When an O vacancy with added 2 F near the interface of HfO2 on Ge(001) (0.4 Å into the amorphous HfO2 from interface 1, the upper (001) face of Ge against HfO2) is calculated with HSE06 hybrid DFT (remark: one site in one model; this method missed its lab check), the isotropic hyperfine coupling constant A_iso of the 73Ge nucleus with the most spin density, charge state -1 is -190.7 MHz.